Calculated properties

OH adsorbed on Si(100)-(2×1), with one OH and one H on each dimer, and every OH on the same side of the row, associative (non-dissociative) adsorption at 0.85 nm⁻² by HSE06-D3//r2SCAN+rVV10 (remark: not checked against measurements; at best metastable, as a reacted form is lower in r2SCAN+rVV10; a bond of the surface opens) => adsorption energy (negative if bound) -2.61 eV
amorphous In-Ga-O with In:Ga = 2:1, O atom (bonded to 2 In and 2 Ga; 2.91 Å from the defect) at interstitial H (charge +1; as a hydroxyl; nearest metals Ga at 2.5 Å, Ga at 2.6 Å, Ga at 2.6 Å, In at 2.8 Å and In at 2.9 Å) by r2SCAN (remark: such values missed their lab check; a learned potential made the glass) => quadrupole coupling C_Q of ¹⁷O -2.33 MHz, field-gradient asymmetry η 0.34
bcc-W(110)/fcc-Cu(111) interface at an interfacial O coverage of 3 atoms nm⁻², stacking from bottom to top, 14:18 coincidence cell, strain ≤ 1.3%, close-packed rows rotated by 6° from one crystal to the next by r2SCAN (remark: an idealized interface) => net Bader charge per area of the O -3.5 e/nm²
gaseous Ir(O)H2⁻, singlet, anion of: dihydridooxoiridium by r2SCAN-D4//ωB97X-D3(BJ) => electronic energy of the triplet relative to the singlet 0.20 eV
amorphous SiO₂ with a surface OH density of 4.1 nm⁻², band of the symmetric C-H stretch of CH3 bonded to N (2 modes per cell) at the reacting site after the step O-H* + SiMe3(NMe2) → O-SiMe2(NMe2)* + CH4, cell area 1.5 nm² by r2SCAN+rVV10 (remark: such values missed their lab check in r2SCAN+rVV10; one small patch, and a learned potential made the glass; noisy force constants; the product may have lower forms) => harmonic wavenumber (intensity-weighted mean) 2978 cm-1, anharmonic wavenumber (Morse estimate) 2848 cm-1, harmonic wavenumber with D in place of H 2142 cm-1
plasma-free (thermal) ALD of Mo on Mo(110) (dosing order: H2Mo(EtCp)2, H₂), doses: 10 Pa for 2 s then 100 Pa for 10 s, with 5 s purges by a mean-field microkinetic model on RPBE//rev-vdW-DF2 (worse than guessing on published processes) (remark: this model missed its lab check; the precursor already loosens a ligand as it lands; the model has no sink for the precursor's carbon, so any that stays limits growth; self-limited growth, with solid Mo2C favoured; growth that counts as self-limited may still rise with the dose) => net Mo growth per cycle (200 °C) 3.3 atoms/nm²
a-Si₃N₄ with 4.3 NH₂/nm² and 4.3 NH/nm², RuO4 adsorbed, 1.16 nm² supercell by optB88-vdW//r2SCAN+rVV10 (remark: not checked against measurements; an electron probably moves on adsorption; its electronic state is in doubt; one patch of a glass that a learned potential made; the slab has a lower form) => molecular adsorption energy (negative if bound) -0.89 eV
adsorbate-free (010) face of NiSi (Miller indices referred to the Pnma cell with b shortest), butanethiol adsorbed, 1.13 nm² supercell by rev-vdW-DF2//r2SCAN+rVV10 (remark: not checked against measurements; the slab has a lower form) => molecular adsorption energy (negative if bound) -1.17 eV
amorphous indium gallium zinc oxide with an atomic ratio of In:Ga:Zn = 5:1:3, In atom (bonded to 6 O; 3.35 Å from the defect) at interstitial H (charge -1; as H on metal; nearest metals In at 1.9 Å, In at 1.9 Å, In at 2.5 Å, In at 2.8 Å and Zn at 3.3 Å) by LAK on r2SCAN geometries (remark: such values missed their lab check, which had only other elements; a learned potential made the glass; usually not the lowest form at this charge) => quadrupole coupling C_Q of ¹¹⁵In -181 MHz
surface decomposition of W(CH₃)* to W(CH₂)* + H* on the Si termination of tetragonal-phase WSi₂(112) by rev-vdW-DF2 (remark: the barrier may be too low, as DFT didn't follow the whole path) => C-H distance in the transition state (breaking bond) 1.65 Å, magnitude of the transition state's imaginary frequency (rigid slab) 820 cm-1, net Bader charge on the adsorbate in the transition state -0.70 e, zero-point correction to the forward barrier -0.08 eV
the gas-phase dissociative ionization e⁻ + Zr(MeCp) → Zr⁺ + MeCp + 2 e⁻ by r2SCAN-D4//ωB97X-D3(BJ) (remark: not checked against measurements; a ground state's spin is unsure; an atom's spin-orbit lowering may be too small) => thermochemical threshold energy at 0 K 10.55 eV
CH₃CCH₂* + O* → CH₃CCH* + OH* on W(110) by rev-vdW-DF2 (remark: a lower path, on which other bonds change too, may exist) => C-H distance in the transition state (breaking bond) 1.47 Å, H-O distance in the transition state (forming bond) 1.25 Å, magnitude of the transition state's imaginary frequency (rigid slab) 1473 cm-1, net Bader charge on the adsorbate in the transition state -1.92 e, zero-point correction to the forward barrier -0.11 eV
freestanding single-vacancy graphene (one C removed) with one Ar atom on it by transition-state theory on rev-vdW-DF2 on r2SCAN+rVV10 geometries (remark: not checked against measurements; rough, by a factor of ten or more; no tunnelling) => log10 of the rate of crossing the barrier through the sheet in s⁻¹ (per opening, from the gas at 1 bar, 25 °C) -142.1, log10 of the rate of crossing the barrier through the sheet in s⁻¹ (per opening, from the gas at 1 bar, 400 °C) -59.7
In₂O₃ (amorphous), In atom (with a share of the trapped electrons; neighbours O at 2.11, 2.20, 2.21 and 2.22 Å; nearest metal In at 3.11 Å; 1.69 Å from the defect) at an O vacancy (charge 0; the missing O was bonded to 3 In; nearest metals In at 1.7 Å, In at 2.0 Å, In at 2.6 Å, In at 3.8 Å and In at 3.8 Å) by r2SCAN (remark: such values missed their lab check, which had only other elements; a learned potential made the glass; it may ionize in a larger cell; the sign means little, as η is near 1) => quadrupole coupling C_Q of ¹¹⁵In 155 MHz, field-gradient asymmetry η 0.98
AlRh in Pm-3m, cubic, suspended (110)-oriented film, 0.42 nm in thickness,, 2-atomic-layer-thick film by RPBE on rescaled r2SCAN geometries => density of states at the Fermi level 0.558 states/(eV atom)
deprotonation of [Ga(C₆H₅O₂)(H₂O)₄]²⁺ in water to give [Ga(C₆H₄O₂)(H₂O)₄]⁺ and H⁺, ligand, in any protonation state: catecholate by ωB97M-V/SMD//B3LYP-D4 with no outer waters and a literature proton hydration energy (remark: this method missed its lab check; the method's mean absolute error on like measurements is 4.1 log units) => pKa at 25 °C -5.8, standard Gibbs energy of reaction at 25 °C -33.1 kJ/mol
amorphous In-Ga-O with In:Ga = 3:1, In atom (bonded to 6 O; 2.71 Å from the defect) at interstitial H (charge +1; as a hydroxyl; nearest metals In at 2.7 Å, In at 2.8 Å, In at 2.8 Å, Ga at 3.0 Å and In at 3.2 Å) by r2SCAN (remark: such values missed their lab check, which had only other elements; a learned potential made the glass; includes a lasting rearrangement of the glass) => quadrupole coupling C_Q of ¹¹⁵In 175 MHz, field-gradient asymmetry η 0.68
aqueous [Hf(C2H5NO2)(OH)4(H2O)], octahedral, singlet, ligand bound by 1 carboxyl O, protonated at amine N; ligand, in any protonation state: glycinate by B3LYP-D4/C-PCM with 12 explicit outer waters => mean bond length from Hf to the ligand's carboxyl O 2.189 Å, mean bond length from Hf to hydroxide 2.065 Å, mean bond length from Hf to water 2.316 Å, number of hydrogen bonds donated to the outer waters 6, number of hydrogen bonds accepted from the outer waters 6
gaseous MoCl3, 10 Pa mixed with 100 Pa of N₂ by unimolecular rate theory on PBE0-D3(BJ) (remark: the same calculation in ωB97M-V missed its lab check on main-group rates) => log10 of an upper bound on the total one-step unimolecular decomposition rate in s⁻¹ (100 °C) -39.4, log10 of an upper bound on the total one-step unimolecular decomposition rate in s⁻¹ (200 °C) -28.4, log10 of an upper bound on the total one-step unimolecular decomposition rate in s⁻¹ (300 °C) -21.3, log10 of an upper bound on the total one-step unimolecular decomposition rate in s⁻¹ (400 °C) -16.4
bulk polar (Pca21) Hf0.5Zr0.5O2, ordered alloy, at -1% biaxial strain in its (001) plane by HSE06 on r2SCAN+rVV10 geometries (remark: not checked against measurements) => computed band gap 5.77 eV
silicon-doped Hf₀.₅Zr₀.₅O₂ in the polar Pca2_1 phase, Si on 9.38% of cation sites, zero pressure, one Zr₁₅Hf₁₄Si₃O₆₄ SQS by r2SCAN+rVV10 => mean Born effective charge of Si 4.22 e, mean Born effective charge of Hf 5.23 e, mean Born effective charge of Zr 5.31 e, mean Born effective charge of O -2.59 e
gas-phase reaction Y(tBu)3 → YH(tBu)2 + Me2C=CH2 by ωB97M(2)//PBE0-D3(BJ) (remark: not checked against measurements; the saddle lies below the separated products) => activation enthalpy at 298 K (one step) 55.9 kJ/mol
otherwise H-saturated Si(110), reaction SiH3* + H* → SiH2* + H2(g) (elimination from an adsorbed fragment; the group's H leaves with the other site's H) at two bonded surface atoms (Ge-SiH3 and Ge-H), 1.25 nm² surface cell by HSE06-D3(BJ)//r2SCAN+rVV10 with a ωB97M-V cluster correction (remark: not checked against measurements; may be too high, as the path was followed without spin; the path's product lies well above the lowest) => reverse barrier (from the adsorbed products) 0.45 eV
CH₂NH₂(a) → CH₂(a) + NH₂(a) on the rhodium (111) surface by optB88-vdW//rev-vdW-DF2 (remark: the same calculation in rev-vdW-DF2 missed its lab check) => activation barrier from the adsorbed reactant 1.57 eV